First-principles data

Calculations on Al7As3N2P2 (R3m) with PET-OMat-S (machine-learned potential) yield a lowest ω_opt(Γ) (< 0 if imaginary) of 43.55 cm⁻¹.